Calculations on ZnHgSe2 (P3m1, no. 156) (biaxially strained by -1.6% in the (10-10) plane) with r2SCAN meta-GGA yield a V/N of 25.6 Å³ per atom.